DFT results

formula; case; method; remark; net spin on all the Hf atoms [electrons]; net spin on all the O atoms [electrons]; net spin on all the S atoms [electrons]; net spin on all the Si atoms [electrons]
monoclinic hafnium oxide; sulfur–silicon complex (S_O–Si_Hf), charge +1, spin 1/2, on the O site with 4 Hf at a mean 2.20 Å, about C1 symmetry; HSE06; this charge is never the stable one; 0.03; 0.48; 0.49; -0.01